According to transition-state theory on HSE06-D3(BJ)//r²SCAN+rVV10 (no better than guessing on published processes), the initial uptake of (cyclopentadienyl)tris(dimethylamido)hafnium with no inhibitor on Si(100)-(2×1), with one OH and one H on each dimer, and every OH on the same side of the row versus amorphous SiO2 with 4.1 OH per nm² (precursor at 10 Pa) (remark: r2SCAN+rVV10 missed its lab check on sticking probabilities; first steps on ideal surfaces, not a film's selectivity; one patch of a glass that a learned potential made; the slab has a lower form; this approach missed its lab check on selectivity) has a base-10 logarithm of the ratio of the uptake rate on hydroxylated Si to that on SiO2 at 150 °C of 0.0, a base-10 logarithm of the ratio of the uptake rate on hydroxylated Si to that on SiO2 at 250 °C of 0.0 and a base-10 logarithm of the ratio of the uptake rate on hydroxylated Si to that on SiO2 at 350 °C of -0.1.